1. Hhfac adsorbed on Ru(0001), Hhfac: hexafluoroacetylacetone (enol): detailed balance with unit sticking on optB88-vdW//rev-vdW-DF2 (remark: the same calculation in rev-vdW-DF2 missed its lab check on binding energies) log10(k_d/s⁻¹) for desorption at 200 °C -4.9, log10(k_d/s⁻¹) for desorption at 300 °C -0.7, log10(k_d/s⁻¹) for desorption at 400 °C 2.2
2. HCHO adsorbed on the Mo/N-terminated (001) surface of β-Mo2N: detailed balance with unit sticking on rev-vdW-DF2 (remark: this method missed its lab check on binding energies) log10(k_d/s⁻¹) for desorption at 200 °C -6.8, log10(k_d/s⁻¹) for desorption at 300 °C -2.6, log10(k_d/s⁻¹) for desorption at 400 °C 0.3
3. C6H6 adsorbed on Co(0001): detailed balance with unit sticking on r2SCAN+rVV10//rev-vdW-DF2 (remark: the same calculation in rev-vdW-DF2 missed its lab check on binding energies) log10(k_d/s⁻¹) for desorption at 200 °C -1.0, log10(k_d/s⁻¹) for desorption at 300 °C 1.9, log10(k_d/s⁻¹) for desorption at 400 °C 4.0
4. adsorbed SiI4 on silicon-terminated MoSi2(10-11) (hexagonal polymorph): detailed balance with unit sticking on rev-vdW-DF2 (remark: this method missed its lab check on binding energies) log10(k_d/s⁻¹) for desorption at 200 °C 9.8, log10(k_d/s⁻¹) for desorption at 300 °C 11.0, log10(k_d/s⁻¹) for desorption at 400 °C 11.8
5. CH2CHCCH adsorbed on the (110) facet of Al3Ta with Al as the terminating layer: detailed balance with unit sticking on r2SCAN+rVV10//rev-vdW-DF2 (remark: the same calculation in rev-vdW-DF2 missed its lab check on binding energies) log10(k_d/s⁻¹) for desorption at 200 °C -4.0, log10(k_d/s⁻¹) for desorption at 300 °C 0.1, log10(k_d/s⁻¹) for desorption at 400 °C 2.9
6. AlCp adsorbed on Al-terminated γ-TiAl(110): detailed balance with unit sticking on RPBE//rev-vdW-DF2 (remark: the same calculation in rev-vdW-DF2 missed its lab check on binding energies) log10(k_d/s⁻¹) for desorption at 200 °C 2.1, log10(k_d/s⁻¹) for desorption at 300 °C 4.5, log10(k_d/s⁻¹) for desorption at 400 °C 6.1
7. CH3C(CH2)NH2 on the Al/Ni-terminated (110) surface of NiAl: detailed balance with unit sticking on optB88-vdW//rev-vdW-DF2 (remark: the same calculation in rev-vdW-DF2 missed its lab check on binding energies) log10(k_d/s⁻¹) for desorption at 200 °C 7.3, log10(k_d/s⁻¹) for desorption at 300 °C 8.9, log10(k_d/s⁻¹) for desorption at 400 °C 10.0
8. RhCl(CO)2/RhSi(011) (MnP-type, Si-terminated, axes b < a < c): detailed balance with unit sticking on r2SCAN+rVV10//rev-vdW-DF2 (remark: the same calculation in rev-vdW-DF2 missed its lab check on binding energies) log10(k_d/s⁻¹) for desorption at 200 °C -21.8, log10(k_d/s⁻¹) for desorption at 300 °C -14.8, log10(k_d/s⁻¹) for desorption at 400 °C -10.0
9. SiH2Br2/Mo(111) adsorption system: detailed balance with unit sticking on rev-vdW-DF2 (remark: this method missed its lab check on binding energies; some starts fell apart, so it may be short-lived) log10(k_d/s⁻¹) for desorption at 200 °C 7.2, log10(k_d/s⁻¹) for desorption at 300 °C 8.7, log10(k_d/s⁻¹) for desorption at 400 °C 9.7
10. SiH3Cl adsorbed on the (110) facet of Mo5Si3 with Si as the terminating layer: detailed balance with unit sticking on RPBE//rev-vdW-DF2 (remark: the same calculation in rev-vdW-DF2 missed its lab check on binding energies) log10(k_d/s⁻¹) for desorption at 200 °C 10.9, log10(k_d/s⁻¹) for desorption at 300 °C 11.8, log10(k_d/s⁻¹) for desorption at 400 °C 12.4
11. AlH(N(CH3)2)2 adsorbed on Al/Rh-terminated RhAl(110): detailed balance with unit sticking on r2SCAN+rVV10//rev-vdW-DF2 (remark: the same calculation in rev-vdW-DF2 missed its lab check on binding energies) log10(k_d/s⁻¹) for desorption at 200 °C -19.1, log10(k_d/s⁻¹) for desorption at 300 °C -12.4, log10(k_d/s⁻¹) for desorption at 400 °C -7.7
12. CH3F adsorbed on Si-terminated NbSi2(10-12): detailed balance with unit sticking on r2SCAN+rVV10//rev-vdW-DF2 (remark: the same calculation in rev-vdW-DF2 missed its lab check on binding energies) log10(k_d/s⁻¹) for desorption at 200 °C 12.2, log10(k_d/s⁻¹) for desorption at 300 °C 12.5, log10(k_d/s⁻¹) for desorption at 400 °C 12.7
13. Si-terminated HfSi(210) slab with NH3 adsorbed (bulk axes b < c < a): detailed balance with unit sticking on r2SCAN+rVV10//rev-vdW-DF2 (remark: the same calculation in rev-vdW-DF2 missed its lab check on binding energies) log10(k_d/s⁻¹) for desorption at 200 °C 1.0, log10(k_d/s⁻¹) for desorption at 300 °C 3.4, log10(k_d/s⁻¹) for desorption at 400 °C 5.1
14. SiFI3 on the Co/Si-terminated (100) surface of CoSi: detailed balance with unit sticking on optB88-vdW//rev-vdW-DF2 (remark: the same calculation in rev-vdW-DF2 missed its lab check on binding energies) log10(k_d/s⁻¹) for desorption at 200 °C -12.4, log10(k_d/s⁻¹) for desorption at 300 °C -7.3, log10(k_d/s⁻¹) for desorption at 400 °C -3.7
15. CH2CHCHCO/Rh(111) adsorption system: detailed balance with unit sticking on r2SCAN+rVV10//rev-vdW-DF2 (remark: the same calculation in rev-vdW-DF2 missed its lab check on binding energies; the slab's lower magnetic state isn't used) log10(k_d/s⁻¹) for desorption at 200 °C -17.1, log10(k_d/s⁻¹) for desorption at 300 °C -10.7, log10(k_d/s⁻¹) for desorption at 400 °C -6.3
16. CH3 adsorbed on the Si-terminated (112) surface of tetragonal WSi2: detailed balance with unit sticking on RPBE//rev-vdW-DF2 (remark: the same calculation in rev-vdW-DF2 missed its lab check on binding energies) log10(k_d/s⁻¹) for desorption at 200 °C -9.5, log10(k_d/s⁻¹) for desorption at 300 °C -5.1, log10(k_d/s⁻¹) for desorption at 400 °C -2.0
17. C2H2 adsorbed on Ir(211): detailed balance with unit sticking on RPBE//rev-vdW-DF2 (remark: the same calculation in rev-vdW-DF2 missed its lab check on binding energies) log10(k_d/s⁻¹) for desorption at 200 °C -9.3, log10(k_d/s⁻¹) for desorption at 300 °C -4.6, log10(k_d/s⁻¹) for desorption at 400 °C -1.4
18. Si2H6 adsorbate on the silicon-terminated (111) face of TiSi2 in the C54 structure: detailed balance with unit sticking on rev-vdW-DF2 (remark: this method missed its lab check on binding energies; some starts fell apart, so it may be short-lived) log10(k_d/s⁻¹) for desorption at 200 °C 10.1, log10(k_d/s⁻¹) for desorption at 300 °C 11.1, log10(k_d/s⁻¹) for desorption at 400 °C 11.8
19. Al(N(CH3)2)2(acac) adsorbed on Al-terminated RuAl(100), acac: acetylacetonate: detailed balance with unit sticking on r2SCAN+rVV10//rev-vdW-DF2 (remark: the same calculation in rev-vdW-DF2 missed its lab check on binding energies) log10(k_d/s⁻¹) for desorption at 200 °C -14.5, log10(k_d/s⁻¹) for desorption at 300 °C -8.2, log10(k_d/s⁻¹) for desorption at 400 °C -3.8
20. CpH adsorbed on Si-terminated Mo3Si(110): detailed balance with unit sticking on r2SCAN+rVV10//rev-vdW-DF2 (remark: the same calculation in rev-vdW-DF2 missed its lab check on binding energies) log10(k_d/s⁻¹) for desorption at 200 °C 3.7, log10(k_d/s⁻¹) for desorption at 300 °C 6.3, log10(k_d/s⁻¹) for desorption at 400 °C 8.1
21. ZrBr3 adsorbed on Si-terminated ZrSi2(021) (axes c < a < b): detailed balance with unit sticking on optB88-vdW//rev-vdW-DF2 (remark: the same calculation in rev-vdW-DF2 missed its lab check on binding energies) log10(k_d/s⁻¹) for desorption at 200 °C -18.6, log10(k_d/s⁻¹) for desorption at 300 °C -12.2, log10(k_d/s⁻¹) for desorption at 400 °C -7.8
22. SiH2Cl2 adsorbed on Ni-terminated δ-Ni2Si(100) (axes b < a < c): detailed balance with unit sticking on optB88-vdW//rev-vdW-DF2 (remark: the same calculation in rev-vdW-DF2 missed its lab check on binding energies) log10(k_d/s⁻¹) for desorption at 200 °C -1.4, log10(k_d/s⁻¹) for desorption at 300 °C 1.7, log10(k_d/s⁻¹) for desorption at 400 °C 3.9
23. Al(Me-amd)(CH3)2 adsorbed on Al-terminated θ-CuAl2(001), Me-amd: N,N'-dimethylacetamidinate: detailed balance with unit sticking on r2SCAN+rVV10//rev-vdW-DF2 (remark: the same calculation in rev-vdW-DF2 missed its lab check on binding energies; some starts fell apart, so it may be short-lived) log10(k_d/s⁻¹) for desorption at 200 °C 0.9, log10(k_d/s⁻¹) for desorption at 300 °C 4.5, log10(k_d/s⁻¹) for desorption at 400 °C 7.0
24. Si(CH3)3(OC(CH3)(CHC(CH3)(O))) adsorbed on the Ni(111) surface: detailed balance with unit sticking on r2SCAN+rVV10//rev-vdW-DF2 (remark: the same calculation in rev-vdW-DF2 missed its lab check on binding energies) log10(k_d/s⁻¹) for desorption at 200 °C -5.5, log10(k_d/s⁻¹) for desorption at 300 °C -0.9, log10(k_d/s⁻¹) for desorption at 400 °C 2.3
25. HI on the N/Ti-terminated (100) surface of TiN: detailed balance with unit sticking on rev-vdW-DF2 (remark: this method missed its lab check on binding energies) log10(k_d/s⁻¹) for desorption at 200 °C 11.2, log10(k_d/s⁻¹) for desorption at 300 °C 11.7, log10(k_d/s⁻¹) for desorption at 400 °C 12.1
26. HCN on the Hf/N-terminated (100) surface of HfN: detailed balance with unit sticking on rev-vdW-DF2 (remark: this method missed its lab check on binding energies; the program warned about an electronic state) log10(k_d/s⁻¹) for desorption at 200 °C -2.2, log10(k_d/s⁻¹) for desorption at 300 °C 1.1, log10(k_d/s⁻¹) for desorption at 400 °C 3.4
27. atomic Cl adsorbed on Ru/Si-terminated CsCl-type RuSi(110): detailed balance with unit sticking on RPBE//rev-vdW-DF2 (remark: the same calculation in rev-vdW-DF2 missed its lab check on binding energies) log10(k_d/s⁻¹) for desorption at 200 °C -12.5, log10(k_d/s⁻¹) for desorption at 300 °C -7.9, log10(k_d/s⁻¹) for desorption at 400 °C -4.7
28. CH2NCCH on the Al/Co-terminated (110) surface of CoAl: detailed balance with unit sticking on rev-vdW-DF2 (remark: this method missed its lab check on binding energies) log10(k_d/s⁻¹) for desorption at 200 °C -16.8, log10(k_d/s⁻¹) for desorption at 300 °C -10.6, log10(k_d/s⁻¹) for desorption at 400 °C -6.2
29. CH3C(O)NCH2/Cu(111) adsorption system: detailed balance with unit sticking on r2SCAN+rVV10//rev-vdW-DF2 (remark: the same calculation in rev-vdW-DF2 missed its lab check on binding energies) log10(k_d/s⁻¹) for desorption at 200 °C 0.1, log10(k_d/s⁻¹) for desorption at 300 °C 3.3, log10(k_d/s⁻¹) for desorption at 400 °C 5.6
30. WO2Cl/W(110) adsorption system: detailed balance with unit sticking on rev-vdW-DF2 (remark: this method missed its lab check on binding energies) log10(k_d/s⁻¹) for desorption at 200 °C -37.4, log10(k_d/s⁻¹) for desorption at 300 °C -27.6, log10(k_d/s⁻¹) for desorption at 400 °C -20.8
31. Ir(acac)3 adsorbed on Al/Ir-terminated IrAl(110), acac: acetylacetonate: detailed balance with unit sticking on rev-vdW-DF2 (remark: this method missed its lab check on binding energies) log10(k_d/s⁻¹) for desorption at 200 °C 8.3, log10(k_d/s⁻¹) for desorption at 300 °C 10.7, log10(k_d/s⁻¹) for desorption at 400 °C 12.3
32. CH2CHNH2 adsorbed on Ni/Si-terminated NiSi(010) (axes b < a < c): detailed balance with unit sticking on RPBE//rev-vdW-DF2 (remark: the same calculation in rev-vdW-DF2 missed its lab check on binding energies) log10(k_d/s⁻¹) for desorption at 200 °C 5.6, log10(k_d/s⁻¹) for desorption at 300 °C 7.9, log10(k_d/s⁻¹) for desorption at 400 °C 9.6